Within GGA-PBEsol, Sr2TiSnO6 (P4/mmm) (+3.38% shear strain between [001] and [100]) (remark: doubtful) is found to have an effective mass of electrons of 1.74 m_e. Within GGA-PBE, Mg$_{2}$PdAg (P4/mmm) (+2.4% (110) biaxial strain) is found to have a mean atomic volume of 17.8 Å³/atom. h-boron nitride (-3% (0001) biaxial strain) was studied in DFT-LDA (remark: doubtful), where its hole effective mass (harmonic mean over directions) equals 0.887 m_e. AlBiO$_{3}$ (R$\bar{3}$) was studied in r2SCAN+D4, where its mean atomic volume equals 14.2 Å³/atom. Within GGA-PBE, a nanosheet of WVSe$_{2}$Te$_{2}$ (remark: doubtful) is found to have an electron work function of 4.58 eV. Within PET-MAD-S 1.6 (machine-learned potential), HfV$_{3}$N$_{4}$ (R$\bar{3}$m) is found to have a lowest q = 0 optical phonon frequency ν$_{opt}$ (minus sign if imaginary) of -247.4 cm-1. Sn2GeSi3N8 (Pm) (-3% biaxial strain in the (001) plane, other dimensions held) was studied in GGA-PBEsol (remark: doubtful), where its hole effective mass (harmonic mean over directions) equals 3.241 m_e. ordered Cd$_{0.25}$Zn$_{0.75}$O (Cm) (P1 chemical order, 46% hetero-pairs) was studied in GGA-PBE (remark: doubtful: it includes the strain energy of another functional's geometry), where its total energy with respect to the Cm-ordered phase equals -8.361 meV/atom.